Simulation summary

1. gas-phase abstraction pathway from SiH$_3$N(CH$_3$)$_2$ + F to SiH$_3$N(CH$_2$)(CH$_3$) + HF: collision theory for hard spheres 5 Å across (remark: not checked against measurements; no saddle was found, and the real rate may be far lower) log10 of an upper bound on the rate constant in cm³ molecule⁻¹ s⁻¹ (100 °C, high-pressure limit) -9.2, log10 of an upper bound on the rate constant in cm³ molecule⁻¹ s⁻¹ (200 °C, high-pressure limit) -9.2, log10 of an upper bound on the rate constant in cm³ molecule⁻¹ s⁻¹ (300 °C, high-pressure limit) -9.2, log10 of an upper bound on the rate constant in cm³ molecule⁻¹ s⁻¹ (400 °C, high-pressure limit) -9.1